Formula; Symmetry; Case; Theory; Remark; ¹³C Fermi contact term a [MHz]; Anisotropic ¹³C HFC A_aniso (A∥ = A_iso + 2A_aniso) [MHz]; Spin density integrated over the atom's Voronoi cell [electrons]
cubic C; Fd-3m; C–Be defect pair (C_i–Be_C), charge -1, spin 1/2, about C1 symmetry, nucleus: C with 3 C at 1.51 to 1.53 Å and 1 Be at 1.65 Å, 2.25 Å from the atom with the most spin; PBEsol on HSE06 geometries; this charge is never the stable one; 48.3; 6.53; 0.060